the reaction Ru(EtCp)(dmpd)* + O* → Ru(CH3C(CH2)CC(CH2)CH3)(EtCp)* + OH* on Ru(10-11), dmpd: 2,4-dimethylpentadienyl by harmonic transition-state theory on rev-vdW-DF2 (remark: this method missed its lab check on barriers) -> log10 of the forward rate constant in site⁻¹ s⁻¹ at 200 °C and unit coverages -3.7, log10 of the forward rate constant in site⁻¹ s⁻¹ at 300 °C and unit coverages -0.7, log10 of the forward rate constant in site⁻¹ s⁻¹ at 400 °C and unit coverages 1.4, log10 of the reverse rate constant in s⁻¹ at 300 °C, per site at unit coverages -23.5
reaction Ni(dmap)* → Ni(CH3N(CH3)CH2C(CH3)O)* + H* on Si-terminated NiSi2(111), dmap: 1-dimethylamino-2-propoxide by harmonic transition-state theory on r2SCAN+rVV10//rev-vdW-DF2 (remark: the same calculation in rev-vdW-DF2 missed its lab check on barriers; the barrier may be too low, as DFT didn't follow the whole path) -> log₁₀ of the forward rate constant kf (s⁻¹) at 200 °C -1.6, log₁₀ of the forward rate constant kf (s⁻¹) at 300 °C 1.0, log₁₀ of the forward rate constant kf (s⁻¹) at 400 °C 2.9, log10 of the reverse rate constant in s⁻¹ at 300 °C, per site at unit coverages 6.7